Calculations on tetragonal (P42/nmc) ZrO2 with Al on 12.5% of the cation sites and compensating vacancies on 3.12% of the O sites, with the dopants filling adjacent cation planes in turn, normal to the polar phase's a axis (fully relaxed Zr28Al4O62 supercell) with hybrid DFT (HSE06) (remark: not checked against measurements; the tetragonal cell is distorted, and is tetragonal only on average) yield a computed band-gap energy (counting any defect levels) of 5.5 eV.
With PBE0-D3(BJ) on r²SCAN+rVV10 geometries, we obtain for the reaction B-O + HF → B-F + H-O of one molecule with one B-O bond in borosilicate glass with four B to 15 Si (modelled as Si30B8O72) (at one 1.38 Å bond picked for a low product, with the attacked B bonded to 3 O, and the leaving O to 2 B at an angle of 130° to the bond) (remark: barely checked against measurements; the glass is a bond-switching model; probably about 0.2 eV too low, to judge by coupled cluster on molecules) a TS energy (relative to the isolated molecule and bare glass) of 0.52 eV and an activation energy relative to the molecule's lowest-energy state next to the bond of 0.83 eV.
With RPBE on r²SCAN geometries, we obtain for 1/6[11-2](111) slip in Al3Sc [Pm-3m, No. 221] (interlayer gap 2.34 Å at the cut, equibiaxial tensile strain of 2% within the slip plane) (remark: not checked against measurements) an unstable stacking-fault energy, relaxed only along the normal of 505 mJ/m² and a generalised stacking fault energy at complete slip, with relaxation restricted to the normal direction of 466 mJ/m².
With PBEsol ΔSCF on HSE06 geometries, we obtain for a Si atom (bonded to 1 O at 1.67 Å and 3 Si at 2.36 to 2.42 Å; 0.5 Å into the Si from the Si/SiO2 interface at the channel's lower face) in a stack of HfO2/SiO2 on Si(001) (model 2) (remark: atoms' shifts narrowly missed their lab check; one small model of the interface; the frozen core made Si's shifts 12% too large in test molecules) an E_B − ⟨E_B⟩ for Si 2p (average taken inside the Si layer) of 0.97 eV, an initial-state component of the Si 2p chemical shift from the mean peak position inside the silicon of 0.73 eV and a final-state term of ΔE_B(Si 2p) relative to the mean line in the Si interior of 0.24 eV.
Calculations on a substrate-free ultrathin HfO2 film (polar orthorhombic Pmn21 parent phase, (010) orientation, 6 cation layers) (bare slab, Miller indices for a 3.4 × 5.1 × 3.8 Å cell) with r²SCAN+rVV10 (remark: this method missed its lab check) yield a cation layer 1–2 spacing change vs. bulk (layer 1 at surface, avg. of both sides) of 1.1 %, a cation layer 2–3 spacing change vs. bulk (layer 1 at surface, avg. of both sides) of 0.3 % and a cation layer 3–4 spacing change vs. bulk (layer 1 at surface, avg. of both sides) of 0.4 %.
With HSE06 on r²SCAN geometries, we obtain for Zr_B at the (111) intrinsic stacking fault in BN [F-43m, No. 216] (defect charge of +1) (remark: not checked against measurements) a dopant segregation energy at the site closest to the fault plane, taken from the side of the polar fault with the lower dopant energy, negative values meaning segregation is favored of -0.738 eV.
With DFT (r2SCAN), we obtain for the P42/mnm phase of SnO2 containing 1.1×10²¹ molybdenum atoms per cm³ in place of 4.17% of its tin atoms (periodic array of neutral dopants, at the undoped r2SCAN lattice, site symmetry mmm) (remark: not checked against measurements) a mean NN distance d_NN of Mo of 2.031 angstrom, a shortest Mo nearest-neighbor distance of 2.004 angstrom, a maximum nearest-neighbour distance of Mo of 2.044 angstrom, an off-site displacement of the molybdenum atom of 0.00 angstrom, a magnetic moment per impurity atom of 1.93 μB and an average nearest-neighbor distance of the replaced atom in the undoped crystal of 2.064 angstrom.
Calculations on an isolated pair of neutral Co and Mo atoms (lowest electronic state found, relative to the separate atoms) with scalar-relativistic Hartree-Fock (remark: not checked against measurements) yield an interatomic potential energy U(r) at r = 2 Å of 3.556 eV.
With DFT (PBEsol), we obtain for polar orthorhombic (Pca21) HfO2 with Al on 12.5% of the cation sites and F on 6.25% of the anion sites (stress-free, one quasi-random Hf28Al4O60F4 cell, single domain, axis 1 the long one and 3 along the polarization as counted from fluorite) (remark: not checked against measurements; a more distorted form of the stress-free polar phase is lower) a stiffness matrix element C11 of 278 GPa, a stiffness matrix element C22 of 351 GPa, a stiffness matrix element C33 of 371 GPa, a stiffness matrix element C23 of 121 GPa, a stiffness matrix element C13 of 75 GPa and a stiffness matrix element C12 of 102 GPa.
Calculations on an O atom (bonded to H and C, and to Ge of the surface) of intact adsorbed iPrOH on bare Ge(100) p(2×2) surface with tilted dimers (adsorbed at a surface density of 0.78 × 10¹⁴ per cm²) with r²SCAN+rVV10 yield an O–H bond length of 0.97 angstrom, an O–C bond length of 1.48 angstrom, an adsorbate–substrate bond distance d(O–Ge) of 2.12 angstrom and a height above the topmost non-hydrogen atom of the adsorbate-free surface of 1.3 angstrom.
Calculations on the gas-phase dissociative electron attachment e⁻ + LuBr3 → LuBr2⁻ + Br with B2GP-PLYP-D3(BJ)//ωB97X-D3(BJ) (remark: not checked against measurements) yield a minimum energy thermochemically required for the reaction at 0 K of 2.73 eV.
With r²SCAN+rVV10, we obtain for a free-standing (011) slab of polar orthorhombic (Pca21) ZrO2 with 8 cation layers (c as polar axis, positive polar surface decorated with Cl⁻ and negative one with H⁺, areal density 1 per 38 Å² each) (remark: not checked against measurements) a cation sublattice layer spacing L1–L2 (L1 at the positive face of the polarization P) of 1.404 angstrom, a cation sublattice layer spacing L2–L3 (L1 at the positive face of the polarization P) of 1.982 angstrom, a cation sublattice layer spacing L3–L4 (L1 at the positive face of the polarization P) of 1.735 angstrom, a cation sublattice layer spacing L4–L5 (L1 at the positive face of the polarization P) of 1.841 angstrom, a cation sublattice layer spacing L5–L6 (L1 at the positive face of the polarization P) of 1.750 angstrom and a cation sublattice layer spacing L6–L7 (L1 at the positive face of the polarization P) of 1.881 angstrom.
Calculations on Ca on Nb's site in Nb [Im-3m] with r²SCAN + defect scattering theory yield a specific residual resistivity (dilute limit) of 5.30 μΩ cm per at.%.
With transition-state theory on PBE0-D3(BJ), we obtain for the gas-phase reaction Bi(NEt2)3 → BiH(NEt2)2 + EtN=CHMe (remark: not checked against measurements) a log10 k∞ (s⁻¹) at 200 °C of -9.9, a log10 k∞ (s⁻¹) at 300 °C of -5.8 and a log10 k∞ (s⁻¹) at 400 °C of -2.9.
Calculations on cubic Laves phase Al2Lu [Fd-3m] ((001) top surface, current in that plane and perpendicular to [110], single crystal with fully diffuse surfaces) with r²SCAN + a Boltzmann size-effect model (remark: not checked against measurements; its bulk resistivity comes from a calculation that missed its lab check) yield a ρ_film (5 nm, 295 K) of 33.0 μΩ cm, a ρ_film (10 nm, 295 K) of 27.0 μΩ cm and a ρ_film (20 nm, 295 K) of 23.7 μΩ cm.
With optB88-vdW//r²SCAN+rVV10, we obtain for the reaction C5HF6O2* + H2 → Hhfac + H* at a full inhibitor layer of hexafluoroacetylacetone (enol) (bound by Hhfac + OH* → C5HO2F6* + H2O; 0.7 per nm²) on methyl-terminated amorphous SiO2 with residual OH (2.8 Si-CH3 and 1.4 OH per nm²), a model of SiOCH (1.45 nm² supercell) (remark: r2SCAN+rVV10 missed its lab check on layers' densities and losses; one patch of a glass that a learned potential made; the slab may have a lower form) a barrier height measured from the adsorbed state of 1.69 eV, a transition-state level, with the zero of energy at the separated reactants of 1.62 eV, an adsorbed-product state energy with respect to the isolated reactants of 0.28 eV, an overall reaction energy, separated reactants to separated products of 1.09 eV and a ΔE_des (gaseous product) of 0.80 eV.
With LAK ΔSCF on r²SCAN geometries, we obtain for an O atom (neighbours Ga at 1.87 Å (which has 5 O), In at 2.09 Å (6 O), In at 2.19 Å (5 O)) in a-In–Ga–Zn–O with cation ratio In:Ga:Zn = 10:1:1 (melt-quench model no. 3, without defects) (remark: not checked against measurements; a learned potential made the glass) an O 1s XPS binding energy shift vs. the mean over O atoms in the defect-free film of 0.06 eV.
Calculations on a Mo_Ga center in GaN (+3 charge state, 1 × 10²⁰ defects per cm³, excluding phonon scattering by free carriers) with HSE06 (partly with r²SCAN force constants) + T-matrix and Boltzmann transport (remark: the same calculation in r2SCAN missed its lab check on dopants that give free carriers; the defect's scattering is probably a little low; from a small supercell, whose images affect the defect strongly) yield a mean phonon-defect scattering rate τ⁻¹ at 1 THz from the force-constant perturbation V_K alone of 0.064 ns⁻¹, a mean phonon-defect scattering rate τ⁻¹ at 1.5 THz from the force-constant perturbation V_K alone of 0.34 ns⁻¹, a mean phonon-defect scattering rate τ⁻¹ at 2 THz from the force-constant perturbation V_K alone of 1.1 ns⁻¹, a mean phonon-defect scattering rate τ⁻¹ at 3 THz from the force-constant perturbation V_K alone of 6.9 ns⁻¹, a mean phonon-defect scattering rate τ⁻¹ at 4 THz from the force-constant perturbation V_K alone of 35 ns⁻¹ and a mean phonon-defect scattering rate τ⁻¹ at 6 THz from the force-constant perturbation V_K alone of 93 ns⁻¹.
With HISS + one-dimensional multiphonon theory with HSE06 coupling, we obtain for interstitial H next to interstitial H in 4H-SiC [P63mc] (net spin 1 μB at charge -1 and 0 μB at charge -2) (remark: one charge is never the lowest (negative U); the pair isn't bound at some charges; from an extrapolated curve; other routes probably dominate; such values missed their lab check badly, and real capture can be far faster) a σ_p (direct multiphonon, 300 K, q = -2) of 5.9e-19 cm².
With r²SCAN + defect scattering theory, we obtain for a Cr_Rh center in Rh [Fm-3m, No. 225] (remark: it's magnetic in only some functionals) a specific residual resistivity (dilute limit) of 1.46 μΩ cm per at.%.
With r²SCAN with semicore states, we obtain for an O atom (bonded to 2 In and 1 Ga at 1.81 to 2.11 Å) in low-density a-InGaZnO4 (ρ = 5.53 g/cm³) (melt-quench model no. 3, without defects) (remark: such values missed their lab check; a learned potential made the glass) a ¹⁷O C_Q of 3.63 MHz.
Calculations on thermal ALD of Mo3Si on Si-terminated Mo3Si(110) from MoH2Cp2, then SiH3Cl (doses: 10 Pa for 2 s then 100 Pa for 10 s, with 5 s purges) with a mean-field microkinetic model on rev-vdW-DF2 (worse than guessing on published processes) (remark: this model missed its lab check; growth from the precursor alone may be false; the model has no sink for the precursor's carbon, so any that stays limits growth; no growth of Mo3Si, with solid SiC favoured; that may be false, as this functional puts deposition too far uphill) yield a net Mo loading per cycle at T = 400 °C of 0.00 atoms/nm² and a net Si loading per cycle at T = 400 °C of 0.00 atoms/nm².
With RPBE//rev-vdW-DF2, we obtain for H2O adsorbed on Ru(10-15) (remark: the same calculation in rev-vdW-DF2 missed its lab check on binding energies) a harmonic-oscillator adsorption free energy at 10 Pa, 200 °C of 0.65 eV, a harmonic-oscillator adsorption free energy at 10 Pa, 300 °C of 0.86 eV and a harmonic-oscillator adsorption free energy at 10 Pa, 400 °C of 1.06 eV.
With optB88-vdW on rev-vdW-DF2 geometries, we obtain for an ordered monolayer of the amine C12H27N (R-NH2 → RNH2*, R = dodecyl) on bare W(110) substrate (Γ = 4.04 molecules nm⁻², 2/cell) (remark: not checked against measurements; noisy by about 0.05 eV) a φ (uncoated substrate) of 5.07 eV.
With scalar-relativistic r²SCAN, we obtain for an isolated pair of neutral C and Ni atoms (lowest electronic state found, spin-unrestricted) a net number of unpaired spins at a separation of 0.9 Å of 2, a net number of unpaired spins at a separation of 1 Å of 2, a net number of unpaired spins at a separation of 1.1 Å of 2, a net number of unpaired spins at a separation of 1.2 Å of 0.00, a net number of unpaired spins at a separation of 1.3 Å of 0.00 and a net number of unpaired spins at a separation of 1.4 Å of 0.00.
With CCSD(T)//ωB97X-D3(BJ), we obtain for gaseous CoH(CO)2 (name: dicarbonylhydridocobalt) (remark: not checked against measurements) a vertical ionization potential of 8.57 eV, an ionization energy (adiabatic) of 7.39 eV and a vertical EA of 1.03 eV.
Calculations on the surface reaction Mo(C6H6)(CO)_ads → Mo(C6H6)_ads + CO_ads on Mo(110) with an O precoverage of 8.0 × 10¹⁴ atoms/cm² (surface cell area 1.12 nm²) with optB88-vdW//rev-vdW-DF2 (remark: the same calculation in rev-vdW-DF2 missed its lab check on clean surfaces' barriers; the barrier may be too high, as the path starts above the reactants' lowest state; the layer rearranges into a higher form than its reference, and a lower one may exist; the clean surface was searched harder than the layer; it binds differently on the clean surface) yield a ΔΔE_TS (covered − clean, each vs. gas phase) of 1.68 eV.
Calculations on imidazole adsorbed on bare RuO2(110) (molecularly adsorbed at 0.85 per nm²) with r²SCAN+rVV10 (remark: the slab's magnetism is unchecked; the slab's magnetism is probably much exaggerated) yield an energy cost of deforming the surface to its adsorbed geometry of 0.12 eV, an adsorbate contribution to the deformation energy of 0.06 eV, an interaction energy of adsorbate and substrate frozen in their adsorbed geometries of -2.40 eV and a non-local van der Waals contribution to the adsorption energy of -0.37 eV.
With HSE06+rVV10 on r²SCAN+rVV10 geometries, we obtain for one Zr atom on suspended single-layer 1H-MoS2 with two adjacent S2 double vacancies, each an empty column (landing site, 77 atoms in the sheet supercell) a HOMO energy relative to the vacuum level on the atom's side of -5.76 eV and an E_LUMO vs. vacuum level on the side with the atom of -4.51 eV.
With r²SCAN+rVV10, we obtain for P21/c HfO2 with 12.5% of the cations replaced by Dy, charge-balanced by O vacancies at 3.12% site concentration (stress-free, Hf28Dy4O62 SQS supercell, one configuration) (remark: not checked against measurements) a min(a_pc, b_pc, c_pc) of 5.142 angstrom, a middle pseudocubic lattice parameter of 5.202 angstrom and a longest pseudocubic lattice parameter of 5.298 angstrom.
Calculations on an O atom (bonded to H and C, and to Ir of the surface; donating an H bond to O) of intact adsorbed MeOH on p(2×2)-O/Ir(111) (0.25 ML, fcc hollow) (adsorbed at a surface density of 0.98 × 10¹⁴ per cm²) with PBEsol ΔSCF on r²SCAN+rVV10 geometries (remark: not checked against measurements) yield a core-level O 1s binding-energy shift (relative to O bonded to H and C in gaseous MeOH, after adding the adsorbate-free surface's work function) of -0.39 eV.
With CCSD(T)//ωB97X-D3(BJ), we obtain for the gas-phase dissociative electron attachment e⁻ + Rh(OMe) → Rh⁻ + OCH3 (remark: not checked against measurements; an atom's spin-orbit lowering may be too small) a minimum energy thermochemically required for the reaction at 0 K of 1.42 eV.